Within LDA, α-molybdenum trichloride (space group C2/m, #12) is found to have a maximum site-projected spin moment of 0.000 Bohr magnetons.

cubic SrPbNiWO6 (space group F-43m, #216) was studied in PBEsol, where its maximum site-projected spin moment equals 1.580 Bohr magnetons.